Calculated properties

compound	symmetry	functional	result	expt.
cubic niobium mononitride	-	GGA-PBEsol	density 8.504 g/cm³; lattice constant a 4.371 Å; mean distance from the Nb site to its 6 nearest neighbours 2.185 Å	density = 8.4 g/cm³ (NaCl type), a = 4.39 Å (δ, cubic)
InCu	P4/mmm	PW91	volume 18 Å³/atom	-